Calculated properties

rev-vdW-DF2 run on the reaction Ir(EtCp)(chd)* → Ir(cyclo[C(CHCH3)CHCHCHCH])(chd)* + H* on Ir(211) precovered with 5.5 H per nm², 1.82 nm² cell, chd: 1,3-cyclohexadiene finished: r(C···H) of the scissile bond in the transition structure = 1.41 Å, TS imaginary mode frequency with a frozen slab (absolute value) = 630 cm⁻¹, net Bader charge of the adsorbate at the transition state = 0.01 e, zero-point energy correction to the forward activation energy = -0.14 eV